With RPBE on r²SCAN+rVV10 geometries, we obtain for the TiN/Al₀.₆₇Sc₀.₃₃N/TiN stack in short circuit ((0001)-oriented wurtzite film, Ti-terminated (111) electrodes) (8 cation planes thick, ordered alloy with zigzag chains of the rarer cation, rock-salt TiN strained to fit the film, abrupt single-domain model, polarized from bottom to top, with one added N atom in the layer of cation plane 7 from the bottom, one per 55 Å², neutral cell) (remark: not checked against measurements; the electrode is strained by up to 5.6%; the defect may be spread over several sites) a formation energy of the added N (relative to N2 at 0 K, uncorrected) of 3.02 eV. Calculations on a shorted capacitor of wurtzite Al0.67Sc0.33N (0001) between Pt(111) electrodes (8 cation planes thick, ordered alloy with zigzag chains of the rarer cation, fcc Pt strained to fit the film, abrupt single-domain model, polarized from bottom to top, with one added N atom in the layer of cation plane 6 from the bottom, one per 55 Å², neutral cell) with RPBE on r²SCAN+rVV10 geometries (remark: not checked against measurements) yield a formation energy of the added N (relative to N2 at 0 K, uncorrected) of 3.48 eV.